hexagonal LiGa₂ in P6₃/mmc by anisotropic Eliashberg theory in PBEsol -> anisotropic Eliashberg Tc 3.5 K
monoclinic SrMgZn₄P₄ in P2₁/m by r2SCAN, of the electrons alone, at long wavelengths -> refractive index 3.206, birefringence δ 0.064
orthorhombic SbAsS₃ in Pna2₁ by r2SCAN+D4 -> magnetization M 0.00 μB per atom
RhBO3 in R-3c by r²SCAN -> theoretical density 5.96 g/cm3, energy above the convex hull of competing phases -39 meV/atom, energy of cohesion 5.79 eV per atom